Simulation summary

## TiZr$_{2}$NbN$_{4}$ (Cmmm, #65)
PET-MAD-S 1.6 (machine-learned potential) results
V/N: 11.2 Å³ per atom

## Al$_{3}$B$_{5}$N$_{8}$ (Pm, #6)
HSE06@PBE results
theoretical E$_{g}$ (direct): 3.312 eV

## Ag$_{2}$TeO$_{3}$ (silver(I) tellurite) (C2/m, #12)
DFT (PBE) results
CBM effective mass: 0.84 m₀

## GaAl$_{2}$N$_{3}$ (P3m1, #156), under uniaxial strain of +1% in the [0001] direction
DFT (PBEsol) results
remark: doubtful
reciprocal of the direction-averaged inverse hole effective mass: 0.565 m₀

## TaBSn2 (P3m1)
DFT (PBEsol) results
DOS near E$_{F}$ (about ±0.2 eV): 0.273 states/eV per atom
average Fermi velocity: 3.198 10⁵ m/s

## zirconium sulfocarbide MAX phase
TPSS results
remark: doubtful: it includes the strain energy of another functional's geometry
formation energy per atom: -1.52 eV/atom

## Pt$_{2}$Ni$_{2}$SiGe$_{3}$ (Pm, #6)
PET-OMat-S (machine-learned potential) results
lowest zone-centre optic mode frequency (negative when imaginary): 65.42 1/cm

## TiTa$_{3}$Co$_{8}$ (P-4m2, #115)
DFT (PBEsol) results
DOS near E$_{F}$ (about ±0.4 eV): 1.402 states/eV per atom
spin polarisation near the Fermi level: -12.82 %
largest single-site spin moment (m$_{max}$): 0.385 μB

## ZrTaTi$_{2}$Si$_{4}$ (Pmmm, #47)
DFT (PBE) results
DOS near E$_{F}$ (about ±0.4 eV): 0.546 states/eV per atom

## CuCrHfSe4 (P2/m)
DFT (PBE) results
magnetization M: 0.43 μB per atom

## CoCu$_{2}$ (P-3m1, #164)
DFT (PBE) results
V/N: 11.6 Å³ per atom

## Fe$_{3}$Pt$_{2}$Ni$_{3}$ (Pmmm, #47), +1% equibiaxial strain in (010), other strain components zero
DFT (PBEsol) results
magnetization M: 1.40 μB per atom

## MoSSe (Cm, #8), (100) in-plane biaxial strain of -1.2%
PBE+D3(BJ) results
reciprocal of the direction-averaged inverse hole effective mass: 0.897 m₀
energy difference ΔE with respect to the unstrained lattice: 4.498 meV atom⁻¹
average in-plane stress (σ$_{xx}$ + σ$_{yy}$)/2 (tensile > 0): -3.125 GPa

## Li3AgO3 (P42/mnm)
SevenNet-0 (machine-learned potential) results
bulk modulus B$_{0}$: 66 GPa

## LaY3O6 (R32), R3 order with 38% unlike pairs
MACE-MPA-0 (machine-learned potential) results
formation energy per atom: -3.63 eV/atom

## orthorhombic Ge1 S8 Sb2 Sc2 Sn1 (C222)
HSEsol results
remark: doubtful: the step to a band edge, which was taken from another method's bands, may not hold here
theoretical E$_{g}$ (direct): 0.456 eV

## PtSSe, sheet, +1% biaxial strain in its plane
PET-OMat-S (machine-learned potential) results
energy difference ΔE with respect to the unstrained lattice: 2.136 meV atom⁻¹
mean in-plane 2D stress (positive = tensile): 0.851 N/m

## Pb$_{2}$SnSe$_{3}$ (P-3m1, #164), constrained to the Pb$_{2}$SnS$_{3}$ lattice
DFT (PBEsol) results
remark: doubtful
G$_{H}$: 37.08 GPa
VRH-averaged elastic modulus E: 96.87 GPa
C$_{11}$: 132.8 GPa
C$_{12}$: 44.46 GPa
C$_{13}$: 72.67 GPa
C$_{33}$: 104.9 GPa

## LuHgSn (F-43m, #216)
DFT (PBEsol) results
density ρ: 10.53 g cm⁻³
mean nearest-neighbour distance: 2.936 Å
cell parameter a: 6.780 Å
average of the 8 shortest interatomic distances from the Hg site: 2.936 Å

## L12 AuCu3 (Pm-3m), +3% uniaxial strain along [001], other dimensions held
EAM (force field) results
remark: without LO-TO splitting
highest optical phonon frequency at Γ: 215 1/cm

## orthorhombic nickel monogermanide (Pnma, #62), (001) in-plane biaxial strain of -3.6%
WC results
DOS near E$_{F}$ (about ±0.2 eV): 0.361 states/eV per atom

## 1T-tin(IV) sulfide
PET-OMAD-S+D3(BJ) (machine-learned potential) results
lowest zone-centre optic mode frequency (negative when imaginary): 211.6 1/cm

## PbSeO$_{3}$ (lead(II) selenite) (P2$_{1}$/m, #11), (001) in-plane biaxial strain of +1.6%
rVV10 results
largest Se–ligand distance in the first coordination shell: 1.755 Å
ε$_{⊥}$ (normal to the (001) plane): -1.054 %

## CoAl (R-3m), +1% biaxial strain in the (0001) plane
DFT (PBEsol) results
DOS near E$_{F}$ (about ±0.2 eV): 0.786 states/eV per atom
average Fermi velocity: 2.717 10⁵ m/s
spin polarisation near the Fermi level: -45.69 %
largest single-site spin moment (m$_{max}$): 1.540 μB